Computed values

* Rb2TlNO4 [Imm2]: mBEEF electron band mass 0.93 m_e